Computed values

AuSn8Sb (C222) (-2.4% biaxial strain in the (001) plane) was studied in r2SCAN, where its V/N equals 27.1 Å3/atom.

GeMoSi3Ti (No. 5) ((001) biaxial strain, ε = -2.25%) was studied in PBEsol, where its density of states within about 0.2 eV of the Fermi energy equals 0.400 states/eV per atom, its strain-induced change in total energy equals 15.41 meV per atom and its mean biaxial stress (tension positive) equals -8.071 GPa.

Within vdW-DF-C09, a nanosheet of niobium platinum sulfide NbPtS4 (+4.8% in-plane biaxial strain) is found to have a strain-induced change in total energy of 35.58 meV per atom and a mean in-plane stress (σxx + σyy)/2 (negative in compression) of 3.300 N/m.

the gallium aluminum antimonide GaAl2Sb3 (No. 44) (+2.25% axial strain along [010] at fixed cross-section) was studied in HSE06@PBE, where its theoretical energy gap equals 1.31 eV.

Within PET-MAD-S 1.6 (machine-learned potential), the bismuth arsenide BiAs (No. 186) is found to have an energy relative to the R3m phase of 212.6 meV per atom.

the barium calcium chromium oxide BaCaCr2O6 (No. 123) was studied in PBEsol (remark: not the ground state), where its E_f equals -2.45 eV/atom.

Within MACE-MPA-0 (machine-learned potential), the magnesium tin cadmium selenide Mg2SnCdSe4 (No. 123) is found to have a C44 of 21.62 GPa.

Mo4SSe7 (P3m1) was studied in r²SCAN+D3(BJ), where its lattice parameter a equals 3.285 Å, its c-axis lattice parameter equals 25.83 Å, its calculated density equals 6.665 g/cc, its mean nearest-neighbour (NN) spacing equals 2.506 Å, its shortest Se nearest-neighbour distance equals 2.522 Å and its first-shell Se bond distance (max.) equals 2.530 Å.

Within SevenNet-0+D3(BJ) (machine-learned potential), GeO8Zr3 (No. 115) is found to have a frequency of the lowest Γ-point optical mode (negative values denote imaginary frequencies) of -171.2 cm-1.

Within PBEsol, the niobium phosphide NbP (No. 109) ((110) biaxial strain, ε = -3%) is found to have a strain-induced change in total energy of 44.57 meV per atom and a mean biaxial stress (tension positive) of -16.05 GPa.

Ta2CS (R-3m) (-1.2% biaxial strain in the (10-10) plane) was studied in PBEsol, where its frequency of the lowest Γ-point optical mode (negative values denote imaginary frequencies) equals 158.2 cm-1.

Within LDA, the platinum palladium nickel silicide PtPd2NiSi4 (No. 6) ((001) biaxial strain, ε = +1.5%) is found to have a density of states within about 0.2 eV of the Fermi energy of 0.272 states/eV per atom, a strain-induced change in total energy of 4.900 meV per atom and a mean biaxial stress (tension positive) of 3.698 GPa.